{"formula": "the aqueous cleavage of the Sc-N bond of Sc(OH)F(H2O)-NHSc(OH)2(H2O) (a cluster model of ScN) by H3PO4", "case": "3 further explicit waters, etchant at 1 mol/L, a path on which the metal first binds the new group", "xc": "ωB97M-V/SMD//B3LYP-D4", "remark": "this method missed its lab check; includes the metal's uptake of water; the metal may hold too few waters; forms with a further bridge, which can be much lower, were left out", "electronic energy of the reactant complex relative to the isolated reactants [kJ mol⁻¹]": -214.2, "electronic energy ΔE of the first TS (formation of the scandium-oxygen bond) with the isolated reactants as zero [kJ mol⁻¹]": -205.7, "electronic energy of the intermediate (bond intact, new non-water ligand on the metal) relative to separated reactants [kJ mol⁻¹]": -246.9, "E_elec(TS2, Sc–N breaking and H transfer) − E_elec(separated reactants) [kJ mol⁻¹]": -202.6, "electronic energy of the product complex relative to the isolated reactants [kJ mol⁻¹]": -307.2}